Calculations on the La-Zn-In compound LaZnIn (No. 186) with r²SCAN (remark: metallic, and in good metals electrons carry most of the heat) yield a bulk over shear modulus of 1.45, a longitudinal sound speed of 4.10 km/s, a transverse sound speed of 2.45 km/s, a mean sound speed of 2.72 km/s, a Debye temperature of 274 K and a minimum lattice thermal conductivity of 0.57 W/(m K).
Calculations on the Sc-Fe-Zn compound Sc5FeZn4 (No. 123) with r²SCAN yield a mean Bader basin volume (Sc) of 12.1 Å³, a mean Bader basin volume (Fe) of 23.2 Å³ and a mean Bader basin volume (Zn) of 24.3 Å³.
Calculations on La6As5F (No. 12) with r²SCAN+rVV10 (remark: metallic, and in good metals electrons carry most of the heat) yield a bulk over shear modulus of 1.72, a longitudinal sound speed of 4.39 km/s, a transverse sound speed of 2.51 km/s, a mean sound speed of 2.79 km/s, a Debye temperature of 274 K and a minimum lattice thermal conductivity of 0.57 W/(m K).
With r²SCAN+rVV10, we obtain for La4Sb2PN2 (No. 12) an interband ε2 (0.5 eV) of 3.9, an interband ε2 (0.75 eV) of 2.5, an interband ε2 (1 eV) of 3.4, an interband ε2 (1.25 eV) of 4.6, an interband ε2 (1.5 eV) of 4.3 and an interband ε2 (2 eV) of 3.6.